Compound; Space group; Theory; Result
ZrSn2GeO8; I-4; GGA-PBEsol; ΔHf -2.10 eV atom⁻¹
Ru2CoPtNi2Al6; I4mm; PBEsol+SOC; net magnetization 0.03 μB/atom
Ga7P2Sb5; R3m; r²SCAN; "lattice parameter a 4.207 Å; c-axis lattice parameter 72.14 Å; D_calc 5.221 g/cm3; average nearest-neighbor distance 2.524 Å"
Ca4PAsBr2; P2/m; r2SCAN+SOC; calculated band gap 1.76 eV